Crystal, Space group, System, experiment, Theory, Remark, Result
simple cubic antimony, -, P = 0.5 GPa, -, PBE, -, density of states at the Fermi level 0.487 states/eV per atom; mean Fermi velocity 15.98 10⁵ m/s
NbHfN₂, P3m1, -, -, r²SCAN, -, density of states at the Fermi level 0.697 states/eV per atom; mean Fermi velocity 2.731 10⁵ m/s
V₂CO, R-3m, P = 1.5 GPa, -, PBE, -, density of states at the Fermi level 0.509 states/eV per atom; mean Fermi velocity 4.258 10⁵ m/s
Fe3NiN, Pm-3m, at 4.5 GPa, -, SCAN, -, density of states at the Fermi level 0.679 states/eV per atom; spin polarisation near the Fermi level -71.83 %; largest spin moment on one atom 2.602 μB
Ni₂CoSi₆, Immm, -, -, LDA (VWN), -, density of states at the Fermi level 0.147 states/eV per atom
NbTiGeSi₃, C2, +1% strain applied along the [100] axis, -, WC, -, density of states at the Fermi level 0.250 states/eV per atom
A15 trimolybdenum silicide, Pm-3n, -, -, r²SCAN, doubtful, density of states at the Fermi level 0.475 states/eV per atom
NiCoFe₂, P4/mmm, -2.25% strain applied along the [100] axis, -, rev-vdW-DF2, -, density of states at the Fermi level 1.228 states/eV per atom; mean Fermi velocity 2.792 10⁵ m/s; spin polarisation near the Fermi level -22.64 %; largest spin moment on one atom 2.381 μB
InZnFeCr, P4mm, with the lattice vectors of CrFeZnAl, -, PBE+rVV10L, -, density of states at the Fermi level 0.815 states/eV per atom; mean Fermi velocity 2.006 10⁵ m/s; spin polarisation near the Fermi level -52.72 %; largest spin moment on one atom 2.558 μB
TiZrGe, Cmcm, +2.4% biaxial strain in the (001) plane, -, r2SCAN+SOC, doubtful, density of states at the Fermi level 1.205 states/eV per atom
SnTaSe₄, P2/m, +1.5% strain applied along the [001] axis, -, PBE+D3(BJ), -, "density of states at the Fermi level 0.501 states/eV per atom; energy relative to the unstrained cell 1.638 meV/atom; uniaxial stress, positive in tension 1.343 GPa"
monoclinic tricobalt tetraselenide, -, -, -, WC, -, density of states at the Fermi level 0.824 states/eV per atom; largest spin moment on one atom 0.059 μB
fcc gold, -, -, "shear modulus 28 GPa (fcc, polycrystal), Young's modulus 78 GPa (isotropic), C11 186 GPa (fcc), C12 157 GPa (fcc)", LDA, -, density of states at the Fermi level 0.279 states/eV per atom; mean Fermi velocity 13.44 10⁵ m/s; shear modulus (Hill average) 26.32 GPa; Young's modulus (Hill average) 75.53 GPa; elastic constant C11 212.3 GPa; elastic constant C12 183.4 GPa
VTiPb₂O₆, Pmm2, -, -, LDA, -, density of states at the Fermi level 0.288 states/eV per atom
MoFePAs, P3m1, -, -, PBEsol, -, density of states at the Fermi level 0.654 states/eV per atom; mean Fermi velocity 2.830 10⁵ m/s
CuZnH3, Pm-3m, at 3 GPa, -, PBE, -, density of states at the Fermi level 0.220 states/eV per atom